Simulation summary

| compound | symmetry | case | theory | remark | result |
|---|---|---|---|---|---|
| wurtzite GaN | P63mc | As on N's site next to interstitial H, net spin 1 μB at charge 0 and 0 μB at charge -1, in a metastable form at charge 0 | DD-r2SCAN | one charge is never the lowest (negative U); such values missed their lab check | 0 K emission peak width (FWHM) for capture of a CBM electron by the 0 charge state 0.54 eV; full width at half maximum of the emission band at 0 K for hole capture at charge -1 0.34 eV |
| the aqueous cleavage of the Ge-O bond of Ge(OH)F2-OGe(OH)3 (a cluster model of GeO2) by H2O2 (keeping its O-O bond) | - | 3 further explicit waters, etchant at 1 mol/L, associative path | B3LYP-D4/C-PCM | this method missed its lab check | Gibbs free energy increase at 25 °C between the two points that define the ωB97M-V barrier 37.8 kJ mol⁻¹ |
| otherwise H-covered Si(001)-2×1 | - | reaction SiCl3* + H* → SiCl2* + HCl(g) (elimination from an adsorbed fragment; the group's Cl leaves with the other site's H, and its Si atom bonds to that site) at the two atoms of one dimer (Ge-SiCl3 and Ge-H), 2.36 nm² cell | transition-state theory on ωB97M-V//r2SCAN+rVV10 | not checked against measurements | log10(k/s⁻¹) at 400 °C -9.3; log10(k/s⁻¹) at 600 °C -3.9; log10(k/s⁻¹) at 800 °C -0.5; log10(k/s⁻¹) at 1000 °C 1.8 |
| 4H-SiC | P63mc | O on C's site next to interstitial O, 4H polytype, charge +2, Cs symmetry, local vibrational mode: the 2nd highest of 2, in a phonon gap | PBEsol at r2SCAN's lattice | its lab check passed, but had no case like this | harmonic wavenumber 637 cm-1 |
| gas-phase dissociation [(CuBr)2]⁻ (rearranged) → CuBr⁻ + CuBr | - | - | ωB97M-V//ωB97X-D3(BJ) | not checked against measurements | fragmentation energy at 0 K 2.39 eV |
| Ba5Al5Pb | P-6m2 | r2SCAN structure | HSE06 | - | a-axis ρ₀λ figure of merit in the constant-mean-free-path approximation 45.9 ×10⁻¹⁶ Ω m²; ρ₀λ product along c (constant mean free path approximation) 56.5 ×10⁻¹⁶ Ω m²; ρ·λ (constant-MFP model, with ρ taken as 3/Tr σ) 49.0 ×10⁻¹⁶ Ω m² |
| La atom inserted into amorphous SiBCN containing 8% H | - | charge q = +1, average of all cells | PBEsol on r2SCAN geometries | not checked against measurements; the glass is a bond-switching model; the guest binds to a flaw of the glass in some cells; a lower path may be missing | Em for migration 10 Å away from the lowest-energy site 3.20 eV |
| the gas-phase dissociative electron attachment e⁻ + BMeBr2 → BMeBr + Br⁻ | - | - | CCSD(T)//ωB97X-D3(BJ) | not checked against measurements | reaction threshold energy from thermochemistry at 0 K 1.09 eV |
| the gas-phase reaction Si(iBu)F3 → SiF3 + iBu | - | - | a collision-limit estimate on PBE0-D3(BJ) | not checked against measurements | upper-limit estimate of log10(k∞ / s⁻¹) at T = 200 °C -23.9; upper-limit estimate of log10(k∞ / s⁻¹) at T = 300 °C -16.3; upper-limit estimate of log10(k∞ / s⁻¹) at T = 400 °C -10.9 |
| Al substituting for Ti in a Ti3AlC(001)/monoclinic HfO2(001)/Ti3AlC(001) stack | - | electrode surface layer at interface 1, site coordination 4 Al + 1 C + 1 O, 7.5×10¹³/cm² | PBEsol | one site in one model; the oxide holds a little charge at the Fermi level; only its sign was checked against measurements | change in electron barrier height, ΔΦB,n (positive = higher EWF) 0.09 eV |
| aniline adsorbed on a free monolayer of WS2 | - | coverage 0.72 per nm², intact | r2SCAN+rVV10 | not checked against measurements | electronic adsorption energy ΔE_ads, exothermic negative -0.63 eV |
| Al2O3/Al0.25Ga0.75N(0001) interface | - | N vacancy (charge +1; 1.5 Å into the Al0.25Ga0.75N from the interface at the Ga face (0001) of Al0.25Ga0.75N; nearest its centre are O at 0.1 Å, Al at 1.9 Å and Ga at 2.0 Å) in a stack | PBEsol on HSE06 geometries | atoms' shifts narrowly missed their lab check; one small model of the interface; the glass has partly ordered; includes a wider rearrangement of the stack; atoms move off their sites | initial-state contribution to the defect-induced O 1s binding-energy shift of an atom 0.1 Å from the defect's center 1.10 eV; initial-state contribution to the defect-induced Al 2p binding-energy shift of an atom 1.9 Å from the defect's center 0.51 eV; initial-state ΔBE(Ga 2p) due to the defect (single atom, lower ΔBE of 2 site types 2.0 Å from defect center) 0.35 eV; defect-induced ΔEB(Ga 2p) (initial state, one atom 2.0 Å from the defect center, higher of 2 distinct values there) 0.42 eV; initial-state contribution to the defect-induced Ga 2p binding-energy shift of an atom 2.3 Å from the defect's center 0.13 eV; initial-state contribution to the defect-induced O 1s binding-energy shift of an atom 2.9 Å from the defect's center 0.30 eV |
| hafnium replacing one silicon atom in the topmost atomic plane of the nickel/silicon-terminated (111) surface of NiSi | - | unit cell with b < a < c | RPBE on rescaled rev-vdW-DF2 geometries | the same calculation in rev-vdW-DF2 missed its lab check on pure metals | ΔE_sub (Hf from Hf(s), Si to Si(s)) 0.06 eV; segregation energy ΔE_seg referenced to a like site 4.9 Å beneath the surface (negative values favour this site) -0.43 eV |
| manganese–technetium neutral-atom pair in isolation | - | lowest electronic state found, head-on collision, vs. center-of-mass energy | scalar-relativistic PBE0 | not checked against measurements | minimum internuclear distance at a collision energy of 1 eV 1.770 Å; minimum internuclear distance at a collision energy of 3 eV 1.559 Å; minimum internuclear distance at a collision energy of 10 eV 1.385 Å; minimum internuclear distance at a collision energy of 30 eV 1.212 Å; minimum internuclear distance at a collision energy of 100 eV 0.995 Å; minimum internuclear distance at a collision energy of 300 eV 0.795 Å |
| C2H4* dissociation to CH2CH* + H* at the (211) surface of iridium | - | - | RPBE//rev-vdW-DF2 | - | forward activation barrier from the adsorbed reactant 0.30 eV; ETS relative to the gas-phase reactant -1.02 eV |
| m-HfO2 (010) slab in vacuum (P21/c, 6 cation layers) | - | H2O adsorbed on both faces, 4 per 26 Å² on each | LDA on r2SCAN+rVV10 geometries | not checked against measurements | energy with respect to the bulk monoclinic (P21/c) phase and isolated H2O at 0 K -490.7 meV per cation |
| MoSi2 | #139 | (102) facet, outer planes as cut: Mo/Si/Si/Mo at depths of 0.0/0.4/0.8/1.2 Å, axes: 3.2 × 3.2 × 7.9 Å | RPBE//rev-vdW-DF2 | not checked against measurements | surface energy (at mid-range chemical potentials) 2.67 J/m2 |
| CH2CCCHCHCH* dissociation to CH2CCCHCHC* + H* at the (211) surface of rhodium | - | - | r2SCAN+rVV10//rev-vdW-DF2 | the same calculation in rev-vdW-DF2 missed its lab check; the slab's lower magnetic state isn't used | forward activation barrier from the adsorbed reactant 0.52 eV |
| perovskite BaTiO3 with 2 Ca for Ba in 8 formula units | - | one quasi-random cell, stress-free, space group P4mm, pseudocubic axes a ≤ b ≤ c | LDA | not checked against measurements; the perovskite cell's tilts and polarity may come from its cation order; the cell is polar, so this may be a frozen ferroelectric's response; includes local shifts around the defects | ionic polarization calculated from formal charges 25.6 μC cm⁻² |
| OH-terminated α-cristobalite SiO2(101) with 4.9 single Si-OH groups per nm² | - | band of the antisymmetric C-H stretch of CH3 bonded to Si (4 modes per cell) at the reacting site after the step O-H* + SiMe3Cl → O-SiMe2Cl* + CH4, cell covering 1.6 square nanometres | r2SCAN+rVV10 | not checked against measurements; the product may have lower forms | IIR per cell (E ⊥ surface) 4.6 km/mol |
| nitrogen–palladium neutral-atom pair in isolation | - | lowest electronic state identified | scalar-relativistic r2SCAN | - | energy difference ΔE between the second-lowest and lowest electronic configurations found at a separation of 0.15 Å 0.25 eV; energy difference ΔE between the second-lowest and lowest electronic configurations found at a separation of 0.2 Å 0.85 eV; energy difference ΔE between the second-lowest and lowest electronic configurations found at a separation of 0.6 Å 0.12 eV; energy difference ΔE between the second-lowest and lowest electronic configurations found at a separation of 0.7 Å 0.37 eV; energy difference ΔE between the second-lowest and lowest electronic configurations found at a separation of 0.8 Å 0.36 eV; energy difference ΔE between the second-lowest and lowest electronic configurations found at a separation of 0.9 Å 0.23 eV |
| gaseous Pt(OAc)2 | - | name: bis(acetato)platinum | ωB97M-V//ωB97X-D3(BJ) | - | Pt 5d character of the vertically ionized orbital 78 %; O 2p character of the vertically ionized orbital 21 %; RMS radius of the orbital vacated by vertical ionization 1.3 Å |
| ordered Hf0.5Zr0.5O2 | #7 | La incorporated on the Zr sublattice (La_Zr), polar orthorhombic phase, Hf and Zr in alternate (001) planes, charge 0, spin 1/2, about C1 symmetry, nucleus: O with 1 Zr at 2.12 Å, 2 Hf at 2.13 to 2.24 Å and 1 La at 2.44 Å, 4.67 Å from the atom with the most spin | DD-PBE0 on HSE06 geometries | a lower, rearranged state exists | isotropic ¹⁷O hyperfine constant A_iso -3.51 MHz; anisotropic ¹⁷O hyperfine coupling constant b (A∥ = a + 2b) -2.89 MHz; CQ(¹⁷O) -1.57 MHz; Voronoi spin population of the atom 0.016 electrons |
| 4H-SiC (P63mc) with Ga on 1.56% of the Si sites (7.6×10²⁰ cm⁻³) | - | periodic array of neutral dopants, site beside 4 C (hexagonal), at the undoped r2SCAN lattice, site symmetry 3m, no spin-orbit coupling | TASK on r2SCAN geometries | not checked against measurements; another form is close in energy, and other methods may prefer it | shift of the lowest VBM sublevel (doped − undoped) -0.329 eV; spectral weight carried by the lowest component of the split valence band maximum 13 %; doping-induced shift of the second-lowest VBM-derived level 0.100 eV; share of the valence-band-edge spectral weight in the second-lowest split level 85 % |